Simulation summary

bismuth dioxide(001) surface (C2/c, no. 15); r²SCAN+rVV10; E_surf 1.01 J m-2
Hg2InBi5 (Cm), (22-1) surface; r²SCAN+rVV10; E_surf 0.46 J m-2
NTiZnZr(010) surface (Cmcm, no. 63); r2SCAN; E_surf 1.73 J m-2
GaV8(3-2-12) surface (R-3, no. 148); r2SCAN; E_surf 2.55 J m-2